Computed values

monoclinic AuAg2Sn4 in C2/m (ε_biax = -3% in the (001) plane) was studied in HSE12s, where its calculated band gap equals 0.00 eV.

monoclinic Ti4PAsSb2 in P2/m was studied in DFT-HSE06 (remark: doubtful: it includes the strain energy of another functional's geometry), where its energy of formation equals -0.79 eV per atom.

Within HSE06+BSE, cubic NaCaPbNbO6 in F-43m is found to have a refractive index at 589 nm with excitons of 2.226.

monoclinic HfSnTe4 in C2/m was studied in DFT (LDA) (remark: doubtful), where its density of states within about 0.2 eV of the Fermi level equals 0.402 states/eV per atom.

TiAl5TaFe2 in Cm was studied in DFT-PBEsol, where its density of states within about 0.2 eV of the Fermi level equals 0.651 states/eV per atom, its spin polarisation near the Fermi level equals 9.70 % and its largest spin moment on one atom equals 1.089 μB.

Within DFT (LDA), tetragonal TaRhAu in I4mm (ε_biax = -3.6% in the (001) plane) is found to have a volume of 15.2 Å³ per atom.

Within DFT-PBEsol, Mn5Ni in P63/mmc is found to have a net moment of 0.71 μB per atom.

tetragonal GdSH in P4/nmm (pressurized to 4 GPa) was studied in WC, where its largest spin moment on one atom equals 6.945 μB.

Within DFT-HSE06, Fr4K2ICl5 in P-3m1 (at 6 GPa) is found to have a volume of 33.6 Å³ per atom.

orthorhombic IrNiZn6 in Pmm2 was studied in MACE-MPA-0 (machine-learned potential), where its volume equals 13.7 Å³ per atom.

Within DFT-PBEsol, monoclinic Fe3Pd3Pt2Ni2 in Pm ([100], [010] shear strain component = +1.8%) is found to have a net moment of 1.17 μB per atom.

orthorhombic copper vanadium selenide in Pmn21 was studied in DFT-r2SCAN, where its volume equals 20.8 Å³ per atom.